Simulation summary

Calculations on CaBeZn2S4 [I-42m] with GGA-PBEsol yield a computed bandgap energy of 2.3 eV. With r²SCAN, we obtain for Zr8Rh2FeNi [P42_12] (under biaxial strain of -0.75% in the (001) plane) a lattice parameter a of 6.371 Å, a cell length c of 11.28 Å, a calculated density of 7.620 g/cc, an average nearest-neighbor distance ⟨dNN⟩ of 2.736 Å, a shortest Rh–X distance (X in the first shell) of 2.729 Å and a distance from rhodium to the furthest atom in its first coordination sphere of 2.903 Å. With vdW-DF-cx, we obtain for silver tetracyanoborate (AgBC4N4) [P-43m] (6 GPa) (remark: doubtful) a hole eff. mass (directional harmonic avg.) of 2.886 m_0. With DD-PBE0, we obtain for CsNa2VSe4 [I-42m] a computed bandgap energy of 2.2 eV. With DD-PBE0, we obtain for Ba3Ca2Nb4O15 [P3m1] a computed bandgap energy of 4.4 eV. With r²SCAN, we obtain for zinc-blende BeS [F-43m] (+1.5% biaxial strain in the (111) plane) a hole eff. mass (directional harmonic avg.) of 0.489 m_0, a strain energy per atom of 4.510 meV atom⁻¹ and an average of the two in-plane principal stresses (tension taken as positive) of 3.357 GPa. With rVV10, we obtain for stannic fluoride (SnF4) [C2/c] a computed lowest direct bandgap of 2.290 eV. Calculations on SbAs5S3Se6 [Cm] (+3% uniaxial strain parallel to [100]) with r²SCAN+D3(BJ) yield a distance from sulfur to the furthest atom in its first coordination sphere of 3.117 Å and a mean strain normal to the load axis of -0.164 %. With r²SCAN, we obtain for NaLiLuSbS4 [P2/m] a ΔHf of -1.4 eV per atom. With OFR2, we obtain for CaInAlSe4 [I-4] (remark: doubtful: it relaxed to a cell whose proportions differ from the given one's by over 8%) a computed bandgap energy of 2.6 eV. Calculations on Cd3Pb2Se4Te [R3m] with BEEF-vdW (remark: doubtful: the gap is so narrow that the bands may be inverted) yield a hole eff. mass (directional harmonic avg.) of 0.313 m_0. With DFT-LDA, we obtain for C2N4O4S3 [C2/c] (1.5 GPa) an average electron effective mass of 2.04 m_0.